Calculated properties

compound & system & functional & remark & result \\
\hline
the aqueous cleavage of the Si-N bond of SiCl(OH)2-NHSiH3 (a cluster model of nitride with leftover Cl) by HF with H3PO4 & 3 further explicit waters, etchant at 1 mol/L, its parts already together, associative path & ωB97M-V/C-PCM//B3LYP-D4 & this method missed its lab check & Gibbs energy of the fourth intermediate relative to the separated reactants (adduct, 25 °C) -14.9 kJ/mol; Gibbs energy of the fifth transition state relative to the separated reactants (Si-N breaks, 25 °C) 19.1 kJ/mol; Gibbs energy of the product complex relative to the separated reactants (25 °C) -36.3 kJ/mol \\
aqueous-phase F⁻ attack that cleaves the Si–N bond of the SiN_x model cluster Si(NH2)2(OH)-NH2 & 3 extra explicit H2O, [etchant] = 1 M, associative pathway & DLPNO-CCSD(T)/CBS//B3LYP-D4 plus ωB97M-V/SMD solvation & this method missed its lab check & Gibbs energy of the fourth intermediate relative to the separated reactants (adduct, 25 °C) 32.5 kJ/mol; Gibbs energy of the fifth intermediate relative to the separated reactants (adduct, 25 °C) 33.5 kJ/mol \\
aqueous-phase scission of the silicon–germanium bond in SiF3-Ge(GeH3)3 (a molecular model for SiGe) by the F⁻ ion & 3 extra explicit H2O, [etchant] = 1 M, associative pathway & r2SCAN-D4/SMD//B3LYP-D4 & this method missed its lab check & Gibbs energy of the fourth intermediate relative to the separated reactants (with the bond broken and a new group on the center, 25 °C) -17.3 kJ/mol; Gibbs energy of the fifth transition state relative to the separated reactants (H transfer, 25 °C) -20.8 kJ/mol; Gibbs energy of the product complex relative to the separated reactants (25 °C) -105.2 kJ/mol \\
H3PO4 attack on cyclic SiF2O(SiH2O) (a molecular model of strained SiO2) in aqueous solution with cleavage of the Si–O bond at SiF2-O & 3 extra explicit H2O, [etchant] = 1 M, associative pathway & LC-ωPBE-D3(BJ)/SMD//B3LYP-D4 & this method missed its lab check & Gibbs energy of the fourth intermediate relative to the separated reactants (adduct, 25 °C) -27.0 kJ/mol; Gibbs energy of the fifth transition state relative to the separated reactants (Si-O breaks, 25 °C) -20.2 kJ/mol; Gibbs energy of the product complex relative to the separated reactants (25 °C) -99.5 kJ/mol \\